{"compound": "P_Ge on the film side of the a-Ti0.62(Si,Ge)0.38/Si0.5Ge0.5 interface (site 7, coordinated by 8 Ti and 1 Si, sample 1)", "method": "HSE06 + spin-orbit coupling", "energy of segregation from the bulk [eV]": -1.86, "change in n-type Schottky barrier height [eV]": 0.02}
{"compound": "B-on-Si defect in atomic layer 5 (site 2, next to 4 Si atoms) of the Si/amorphous Ti0.50Si0.50 junction, sample 5", "method": "r2SCAN (VASP, unrelaxed, k points: 4)", "energy of segregation from the bulk [eV]": -0.53, "change in n-type Schottky barrier height [eV]": 0.848}